Computed values

Q: What does DFT (r2SCAN) give for P on O's site in monoclinic HfO2 (P21/c) (on the O site with 3 Hf neighbours at a mean 2.08 Å, net spin 1 μB at charge 0 and 0 μB at charge -1) (remark: one charge is never the lowest (negative U); such energies were too low in their lab check)?
A: The Eem for electron capture at q = 0 (vertical, if radiative) is 1.13 eV and the vertical photoionisation energy for electron release from charge state -1 is 2.92 eV.

Task: estimate the HISS result for a substitutional Al dopant neighboring a substitutional Au dopant in diamond cubic silicon (Fd-3m, no. 227) (net spin moment: 1 μB for charge +1, 2 μB for charge 0) (remark: the spin is unsure; such values missed their lab check).
Answer: Eem for electron capture at q = +1 (vertical, if radiative) 1.12 eV, vertical photoionisation energy for electron release from charge state 0 1.33 eV, photon energy of vertical emission on hole capture at charge 0, if radiative 0.09 eV and vertical hole photoionization energy of the defect in charge state +1 0.30 eV

Q: What does hybrid DFT (HSE06) give for a N self-interstitial in β-silicon nitride (net spin moment: 1 μB for charge +2, 0 μB for charge +1) (remark: such energies were too low in their lab check)?
A: The Eem for electron capture at q = +2 (vertical, if radiative) is 4.28 eV and the vertical hole photoionization energy of the defect in charge state +2 is 1.49 eV.

Task: estimate the HISS result for a substitutional N impurity at the O site in α-quartz silicon dioxide (P3221, no. 154) (net spin moment: 2 μB for charge +1, 1 μB for charge 0) (remark: such values missed their lab check).
Answer: Eem for electron capture at q = +1 (vertical, if radiative) 5.26 eV, vertical photoionisation energy for electron release from charge state 0 8.55 eV, photon energy of vertical emission on hole capture at charge 0, if radiative 0.42 eV and vertical hole photoionization energy of the defect in charge state +1 3.71 eV